Calculated properties

compound; space group; functional; remark; result
YSi₃N₅; No. 19; r2SCAN; signs depend on the cell's orientation; "electrons' part of the Pockels coefficient (r63) 0.20 pm/V; electrons' part of the Pockels coefficient (r52) 0.20 pm/V; electrons' part of the Pockels coefficient (r41) 0.20 pm/V"
TiAg₃F₇; No. 160; r2SCAN; signs depend on the cell's orientation; "electrons' part of the Pockels coefficient (r51) 0.21 pm/V; electrons' part of the Pockels coefficient (r22) 0.19 pm/V; electrons' part of the Pockels coefficient (r33) 0.96 pm/V; electrons' part of the Pockels coefficient (r13) 0.21 pm/V"